DFT results

compound; case; theory; remark; bonded Cl–W distance [Å]; shortest Cl–Rh bond length to the surface [Å]; d_max(Cl–Rh) to the surface [Å]; perpendicular height above the outermost heavy atom of the adsorbate-free substrate [Å]
pristine Rh(111); "Cl atom (bonded to W, and to 2 Rh of the surface; one of 2 alike) of intact adsorbed WCl5, coverage 1.01 × 10¹⁴ cm⁻²"; r2SCAN+rVV10; "includes a rearrangement of the slab; may be in another magnetic state; at best metastable, as a reacted form is lower"; 2.55; 2.43; 2.61; 2.1